* NbTiZr2N4(110) slab (P4mm, #99), 6.7 Å film: HSE06 calculated E_gap 0.00 eV
* Sr2CoReO6 (I4/m), neutral O vacancy (6-fold site), 30-atom cell: GGA-PBEsol (remark: doubtful) mean outward displacement of first-shell atoms from the defect site 0.018 Å, maximum host-atom displacement 0.152 Å
* BaAgGaGe2 (I-4m2): TM (remark: doubtful: it includes the strain energy of another functional's geometry) ΔEf -0.40 eV atom⁻¹
* Mn3Rh2Se8 (C2/m), Mo substituting for Mn (site 1 of 2), 1 in 6: HISS (remark: not the ground state) total spin magnetic moment of the cell 21 μB, max. atomic spin moment ms 4.624 μB
* Al4GaN5(110) slab (I4/m, #87), 4.6 Å film: r²SCAN IP 5.32 eV
* lithium aluminum ditelluride (I-42d, #122): r²SCAN ΔEf -0.86 eV atom⁻¹
* AlAg8(001) slab (I4/mmm, #139), 6.1 Å film: optB88-vdW (remark: doubtful: the k-mesh, or the interpolation on it, may be too coarse) mean density of states in a window of roughly ±0.2 eV centred on EF 0.299 states/eV per atom
* chalcopyrite cadmium silicon diarsenide, substitutional Fe on the Si site (FeSi), 10% Fe: r²SCAN+rVV10 total spin magnetic moment of the cell 4 μB, max. atomic spin moment ms 3.332 μB
* Hg2CuBSe4 (I-4, #82), substitutional Ga on the B site (GaB), 1 in 5: HSE06 substitutional energy -1.52 eV
* Cd2STe (Pmn21), (100) surface, 13.1 Å film: r²SCAN+D3(BJ) calculated Eg^dir 1.799 eV
* Pt3RhIr3Fe2 (Cm, #8): GGA-PBEsol (remark: not the ground state) density ρ 18.43 g/cm^3, mean nearest-neighbour (NN) spacing 2.642 Å, a-axis lattice constant 8.450 Å, unit-cell edge length b 3.831 Å, lattice parameter c 8.053 Å, conventional unit cell angle β 107.9 deg
* AuSc3O6 (P-1, #2): GGA-PBEsol V/N 11.3 Å^3/atom
* Hf3ZrIr2Ga6 (R3m): r²SCAN mean density of states in a window of roughly ±0.4 eV centred on EF 0.544 states/eV per atom, mixing energy relative to Hf2IrGa3 and Zr2IrGa3 in the R-3m structure 0.633 meV per atom
* Hg2CdPbSe4 (I-42m, #121): MACE-MPA-0 (machine-learned potential) V/N 33.4 Å^3/atom
* AuV6 (R-3, #148): GGA-PBEsol lowest q = 0 optical phonon frequency ν_opt (minus sign if imaginary) 87.85 cm^-1
* Bi2Ni4Sb2AsP3 (P1, #1): HSE06 (remark: doubtful: it includes the strain energy of another functional's geometry) mixing energy relative to Ni2BiSbAs2 and Ni2BiSbP2 in the P21 structure 7.599 meV per atom
* VCr (Cmmm), (010) surface, 4.1 Å film: LDA work function Φ 4.66 eV
* Pd2AsTe (P21/c, #14): GGA-PBEsol (remark: without LO-TO splitting) top zone-centre optical mode 203 cm^-1
* Zr3CP (Cmcm, #63): vdW-DF3-opt2 (remark: doubtful: it includes the strain energy of another functional's geometry) ΔEf -1.14 eV atom⁻¹
* SnIn3Ag10Sb2 (Pm, #6), neutral In vacancy (VIn) (next to 12 Ag), 32-atom cell, from the pure elements: r²SCAN (remark: doubtful: a label or description may not fit the structure that was computed) E_f 0.43 eV
* A-site-ordered perovskite Mn4Cu3EuO12: r²SCAN (remark: not the ground state; doubtful: the run may have ended in a false, metastable or unconverged electronic or spin state) mean density of states in a window of roughly ±0.4 eV centred on EF 0.352 states/eV per atom, spin polarization near EF 78.25 %
* Zn6STe5 (Pm), Cu substituting for Zn (site 5 of 6), 1 in 12: HSE06 calculated maximum bandgap in the neighbourhood of the Fermi energy 1.471 eV, calculated electronic gap between occupied and empty levels 0.000 eV
* Au2Mg5Ba(010) slab (Immm, #71), 12.4 Å film: LDA work function Φ 2.59 eV
* In2Al2Ga4Te3SeS4 (Cm, #8): rev-vdW-DF2 me* 0.14 mₑ